DFT results

Within GGA-PBEsol, MgTiZn2 in Fm-3m is found to have an atomic volume of 16 Å^3/atom.

Within GAM, the (11-20) facet of Al3InAs3Sb in P3m1 (10.4 Å film) is found to have a valence band maximum below the vacuum level of 4.8 eV.